First-principles data

RPBE+D3 predicts that the (110) Rb$_{3}$BrI$_{2}$ surface in P4/mmm, no. 123 (9.1 Å slab) has a CBM depth below vacuum of 1.54 eV.
PBE+D3 predicts that the (001) surface of paratellurite (tellurium dioxide) (7.4 Å slab) has a CBM depth below vacuum of 2.71 eV.
When PbTe (cubic, Fm-3m) is measured, the electron affinity is 4.6 eV (298 K). RPBE predicts that the (001) rock-salt lead(II) telluride surface in Fm$\bar{3}$m, no. 225 (9.8 Å slab) has a CBM depth below vacuum of 3.54 eV.
PBE+D3(BJ) gives a 2D sheet of BiSbSe$_{2}$Te in R3m, no. 160 (1 layer thick) a CBM depth below vacuum of 4.66 eV.
MS2 gives a sheet of BP in P63/mmc (2 layers) a CBM depth below vacuum of 4.58 eV.
DFT (PBEsol) gives a 2D sheet of InGaSe$_{2}$ (remark: doubtful) a CBM depth below vacuum of 4.43 eV.
PBE0@PBE predicts that a 2D sheet of Na$_{2}$H$_{6}$SnO$_{6}$ in R$\bar{3}$, no. 148 (1 layer thick) has a CBM depth below vacuum of 1.40 eV.
DFT (PBEsol) predicts that the (010) thenardite-type silver(I) sulfate surface (11.3 Å slab) has a CBM depth below vacuum of 4.91 eV.
r²SCAN+rVV10 gives a 2D sheet of ZrSnS$_{4}$ in P2/m, no. 10 (2-layer stack) a CBM depth below vacuum of 6.40 eV.
As measured, SnO2 (P42/mnm) has an electron affinity of 4.3 eV. optB86b-vdW predicts that the (001) surface of rutile SnO2 in P42/mnm (6.5 Å film) has a CBM depth below vacuum of 6.35 eV.
DFT (PBE) predicts that the (010) CdZnO$_{2}$ surface in Pmn2$_{1}$, no. 31 (6.1 Å slab) has a CBM depth below vacuum of 5.59 eV.
DFT-LDA gives the (11$\bar{2}$0) InGaSb$_{2}$ surface in P3m1, no. 156 (11.1 Å slab) a CBM depth below vacuum of 3.90 eV.